Simulation summary

PBEsol run on Hf0.5Zr0.5O2 (polar orthorhombic Pca2₁) doped with Zn on 3.12% of the cation sublattice and charge-balanced by vacancies on 1.56% of O sites, film orientation (111), biaxial strain -2%, one Zr16Hf15ZnO63 SQS, switching path: uniform, via Pbcm, oxygen through the cation planes (remark: the same calculation in r2SCAN+rVV10 missed its lab check; real films switch at far lower fields) finished: intrinsic E_c from the steepest slope of the path (forward) = 15.3 MV/cm, intrinsic coercive field for backward switching, from the steepest slope of the energy path = 15.6 MV/cm
r2SCAN+rVV10 run on Hf0.5Zr0.5O2, polar orthorhombic phase (Pca21), uniform switching through the tetragonal structure, (101) film, ε_biax = 0%, one quasirandom Hf16Zr16O64 cell (remark: this method missed its lab check; real films switch at far lower fields) finished: intrinsic E_c from the steepest slope of the path (forward) = 15.3 MV/cm, intrinsic coercive field for backward switching, from the steepest slope of the energy path = 15.3 MV/cm
PBEsol run on polar orthorhombic ZrO2 (space group Pca2_1) with 6.25% of the cations replaced by La and 6.25% by Nb, film orientation (001), biaxial strain +2%, one Zr28La2Nb2O64 SQS, switching path: uniform, polar ↔ spacer layer swap (remark: the same calculation in r2SCAN+rVV10 missed its lab check; real films switch at far lower fields) finished: intrinsic E_c from the steepest slope of the path (forward) = 17.3 MV/cm, intrinsic coercive field for backward switching, from the steepest slope of the energy path = 23.7 MV/cm
r2SCAN+rVV10 run on HfO2 (polar orthorhombic Pca2₁) doped with Gd on 6.25% of the cation sublattice and charge-balanced by vacancies on 1.56% of O sites, film orientation (111), biaxial strain 0%, one Hf30Gd2O63 SQS, switching path: uniform, via Pbcm, oxygen through the cation planes (remark: this method missed its lab check; real films switch at far lower fields) finished: intrinsic E_c from the steepest slope of the path (forward) = 18.7 MV/cm, intrinsic coercive field for backward switching, from the steepest slope of the energy path = 18.1 MV/cm
PBEsol run on calcium- and hafnium-codoped wurtzite AlN, with 16.7% and 16.7% of cation sites occupied, respectively, (0001) epitaxial film, biaxial strain of +2%, alloy modelled by one Al32Ca8Hf8N48 SQS, spatially uniform P reversal passing through hexagonal BN-like layers (remark: the same calculation in r2SCAN+rVV10 missed its lab check; real films switch at far lower fields) finished: intrinsic E_c from the steepest slope of the path (forward) = 17.4 MV/cm, intrinsic coercive field for backward switching, from the steepest slope of the energy path = 17.4 MV/cm
r²SCAN run on calcium- and silicon-codoped wurtzite GaN, with 8.33% and 8.33% of cation sites occupied, respectively, (0001) epitaxial film, biaxial strain of +2%, alloy modelled by one Ga40Ca4Si4N48 SQS, spatially uniform P reversal passing through hexagonal BN-like layers (remark: the same calculation in r2SCAN+rVV10 missed its lab check; real films switch at far lower fields) finished: intrinsic E_c from the steepest slope of the path (forward) = 36.2 MV/cm, intrinsic coercive field for backward switching, from the steepest slope of the energy path = 34.9 MV/cm
LDA run on polar orthorhombic HfO2 (space group Pca2_1) with 3.12% of the cations replaced by Sr and 3.12% by W, fully relaxed, one Hf30SrWO64 SQS, uniform shift-across (SA) switching path through Pbcm, O passing through the cation planes (remark: the same calculation in r2SCAN+rVV10 missed its lab check; real films switch at far lower fields) finished: intrinsic E_c from the steepest slope of the path (forward) = 18.7 MV/cm, intrinsic coercive field for backward switching, from the steepest slope of the energy path = 21.7 MV/cm
PBEsol run on polar orthorhombic Hf0.5Zr0.5O2 (space group Pca2_1) with 9.38% of the cations replaced by Y and 9.38% by V, stress-free, single Hf13Zr13Y3V3O64 special quasirandom structure, collective polarization reversal through the nonpolar tetragonal intermediate (remark: the same calculation in r2SCAN+rVV10 missed its lab check; the polar phase is strongly distorted; real films switch at far lower fields) finished: intrinsic E_c from the steepest slope of the path (forward) = 13.2 MV/cm, intrinsic coercive field for backward switching, from the steepest slope of the energy path = 10.6 MV/cm
r2SCAN+rVV10 run on polar orthorhombic ZrO2 (space group Pca2_1) with 3.12% of the cations replaced by Ga and 3.12% by V, stress-free, one SQS (Zr30GaVO64), homogeneous switching, polar layers become spacers and spacers become polar (remark: this method missed its lab check; real films switch at far lower fields) finished: intrinsic E_c from the steepest slope of the path (forward) = 6.2 MV/cm, intrinsic coercive field for backward switching, from the steepest slope of the energy path = 6.4 MV/cm
r2SCAN+rVV10 run on Hf0.5Zr0.5O2, polar orthorhombic Pca21 structure, O sublattice 1.56% vacant with no charge compensation, uniform switching through the tetragonal structure, (111) film, ε_biax = +2%, one quasirandom Hf16Zr16O63 cell (remark: this method missed its lab check; real films switch at far lower fields) finished: intrinsic E_c from the steepest slope of the path (forward) = 11.2 MV/cm, intrinsic coercive field for backward switching, from the steepest slope of the energy path = 10.5 MV/cm
PBEsol run on HfO2 (polar orthorhombic Pca2₁) doped with La on 6.25% of the cation sublattice and charge-balanced by vacancies on 1.56% of O sites, film orientation (111), biaxial strain -1%, one Hf30La2O63 SQS, switching path: uniform, via Pbcm, oxygen through the cation planes (remark: the same calculation in r2SCAN+rVV10 missed its lab check; real films switch at far lower fields) finished: intrinsic E_c from the steepest slope of the path (forward) = 17.5 MV/cm, intrinsic coercive field for backward switching, from the steepest slope of the energy path = 17.2 MV/cm
r2SCAN+rVV10 run on polar orthorhombic HfO2 (space group Pca2_1) with 3.12% of the cations replaced by Si and 3.12% by Ti, stress-free, single Hf30SiTiO64 special quasirandom structure, collective polarization reversal through the nonpolar tetragonal intermediate (remark: this method missed its lab check; the tetragonal structure is distorted; real films switch at far lower fields) finished: intrinsic E_c from the steepest slope of the path (forward) = 9.7 MV/cm, intrinsic coercive field for backward switching, from the steepest slope of the energy path = 13.8 MV/cm
r2SCAN+rVV10 run on wurtzite AlN with Ca on 4.17% of the cation sites and Sn on 4.17% of the cation sites, stress-free, one quasi-random Al44Ca2Sn2N48 cell, uniform polarization reversal through the layered hexagonal structure (remark: this method missed its lab check; real films switch at far lower fields) finished: intrinsic E_c from the steepest slope of the path (forward) = 30.2 MV/cm, intrinsic coercive field for backward switching, from the steepest slope of the energy path = 30.6 MV/cm
r2SCAN+rVV10 run on wurtzite AlN with Zn on 8.33% of the cation sites and Ti on 8.33% of the cation sites, (0001) film at 0% biaxial strain, one quasi-random Al40Zn4Ti4N48 cell, uniform polarization reversal through the layered hexagonal structure (remark: this method missed its lab check; real films switch at far lower fields) finished: intrinsic E_c from the steepest slope of the path (forward) = 31.7 MV/cm, intrinsic coercive field for backward switching, from the steepest slope of the energy path = 30.9 MV/cm
r²SCAN run on polar orthorhombic (Pca21) ZrO2 with N on 3.12% of the anion sites and compensating vacancies on 1.56% of the O sites, (111) film, in-plane strain +2% (biaxial), Zr32O61N2 cell, uniform P → −P with polar and spacer layers swapped (remark: the same calculation in r2SCAN+rVV10 missed its lab check; real films switch at far lower fields) finished: intrinsic E_c from the steepest slope of the path (forward) = 6.5 MV/cm, intrinsic coercive field for backward switching, from the steepest slope of the energy path = 3.7 MV/cm
r2SCAN+rVV10 run on Sc/H co-substituted polar orthorhombic HfO2, Sc at 6.25% of the cation sublattice and H at 3.12% of the anion sublattice, fully relaxed, one Hf30Sc2O62H2 SQS, uniform shift-across (SA) switching path through Pbcm, O passing through the cation planes (remark: this method missed its lab check; real films switch at far lower fields) finished: intrinsic E_c from the steepest slope of the path (forward) = 16.8 MV/cm, intrinsic coercive field for backward switching, from the steepest slope of the energy path = 16.9 MV/cm
r2SCAN+rVV10 run on wurtzite ZnO with 2.08% of the anions replaced by Se, stress-free Zn48O47Se supercell, coherent polarization reversal via the layered hexagonal structure (remark: this method missed its lab check; real films switch at far lower fields) finished: intrinsic E_c from the steepest slope of the path (forward) = 18.6 MV/cm, intrinsic coercive field for backward switching, from the steepest slope of the energy path = 18.8 MV/cm
PBEsol run on magnesium- and hafnium-codoped wurtzite GaN, with 16.7% and 16.7% of cation sites occupied, respectively, (0001) epitaxial film, biaxial strain of +2%, alloy modelled by one Ga32Mg8Hf8N48 SQS, spatially uniform P reversal passing through hexagonal BN-like layers (remark: the same calculation in r2SCAN+rVV10 missed its lab check; real films switch at far lower fields) finished: intrinsic E_c from the steepest slope of the path (forward) = 19.5 MV/cm, intrinsic coercive field for backward switching, from the steepest slope of the energy path = 19.6 MV/cm
r2SCAN+rVV10 run on Hf0.75Zr0.25O2 (polar orthorhombic Pca2₁) doped with La on 6.25% of the cation sublattice and charge-balanced by vacancies on 1.56% of O sites, stress-free, one SQS (Hf23Zr7La2O63), homogeneous switching, polar layers become spacers and spacers become polar (remark: this method missed its lab check; real films switch at far lower fields) finished: intrinsic E_c from the steepest slope of the path (forward) = 12.3 MV/cm, intrinsic coercive field for backward switching, from the steepest slope of the energy path = 6.3 MV/cm
r2SCAN+rVV10 run on wurtzite Zn0.67Mg0.33O with In on 8.33% of the cation sites and compensating vacancies on 4.17% of the cation sites, stress-free, one quasi-random Zn26Mg16In4O48 cell, uniform polarization reversal through the layered hexagonal structure (remark: this method missed its lab check; real films switch at far lower fields) finished: intrinsic E_c from the steepest slope of the path (forward) = 3.1 MV/cm, intrinsic coercive field for backward switching, from the steepest slope of the energy path = 3.5 MV/cm
PBEsol run on polar orthorhombic ZrO2 (space group Pca2_1) with 3.12% of the cations replaced by Si and 3.12% by Ce, stress-free, one SQS (Zr30SiCeO64), homogeneous switching, polar layers become spacers and spacers become polar (remark: the same calculation in r2SCAN+rVV10 missed its lab check; real films switch at far lower fields) finished: intrinsic E_c from the steepest slope of the path (forward) = 7.4 MV/cm, intrinsic coercive field for backward switching, from the steepest slope of the energy path = 6.1 MV/cm
PBEsol run on ZrO2 (polar orthorhombic Pca2₁) doped with Be on 3.12% of the cation sublattice and charge-balanced by vacancies on 1.56% of O sites, uniform switching through the tetragonal structure, (111) film, ε_biax = +2%, one quasirandom Zr31BeO63 cell (remark: the same calculation in r2SCAN+rVV10 missed its lab check; real films switch at far lower fields) finished: intrinsic E_c from the steepest slope of the path (forward) = 11.8 MV/cm, intrinsic coercive field for backward switching, from the steepest slope of the energy path = 8.9 MV/cm
r²SCAN run on polar orthorhombic Hf0.5Zr0.5O2 (space group Pca2_1) with 6.25% of the cations replaced by Mg and 6.25% by W, fully relaxed, one Hf14Zr14Mg2W2O64 SQS, uniform shift-across (SA) switching path through Pbcm, O passing through the cation planes (remark: the same calculation in r2SCAN+rVV10 missed its lab check; real films switch at far lower fields) finished: intrinsic E_c from the steepest slope of the path (forward) = 16.6 MV/cm, intrinsic coercive field for backward switching, from the steepest slope of the energy path = 15.6 MV/cm
PBEsol run on HfO2 (polar orthorhombic Pca2₁) doped with Sc on 6.25% of the cation sublattice and charge-balanced by vacancies on 1.56% of O sites, film orientation (001), biaxial strain -1%, one Hf30Sc2O63 SQS, switching path: uniform, polar ↔ spacer layer swap (remark: the same calculation in r2SCAN+rVV10 missed its lab check; real films switch at far lower fields) finished: intrinsic E_c from the steepest slope of the path (forward) = 14.9 MV/cm, intrinsic coercive field for backward switching, from the steepest slope of the energy path = 13.7 MV/cm